DFT results

optB88-vdW//rev-vdW-DF2 gives BBr3 adsorbed on Mo(110) (remark: the same calculation in rev-vdW-DF2 missed its lab check on binding energies; some starts fell apart, so it may be short-lived) a harmonic-oscillator adsorption free energy at 10 Pa, 200 °C of 0.38 eV, a harmonic-oscillator adsorption free energy at 10 Pa, 300 °C of 0.63 eV and a harmonic-oscillator adsorption free energy at 10 Pa, 400 °C of 0.88 eV.